Calculated properties

With r²SCAN+rVV10, we obtain for ScGeSi in Cmcm a volume per atom of 17.4 Å³ per atom.

Calculations on HgBrCl in Pnma with r²SCAN+rVV10 yield a volume per atom of 28.9 Å³ per atom.

Calculations on NaPo in P6_3/mmc with r²SCAN+rVV10 yield a volume per atom of 33.7 Å³ per atom.

Calculations on Y2Th4O11 in Cm with r²SCAN yield a volume per atom of 14.9 Å³ per atom.

With r²SCAN, we obtain for SrCaCd in P4/mbm a volume per atom of 37.7 Å³ per atom.

Calculations on Cs2AgScF6 in P4/mmm with r²SCAN yield a volume per atom of 18.6 Å³ per atom.

Calculations on SrPbBr4 in I4_1/amd with r²SCAN+rVV10 yield a volume per atom of 32.8 Å³ per atom.

With r²SCAN, we obtain for KLuHgF6 in Imm2 a volume per atom of 14.5 Å³ per atom.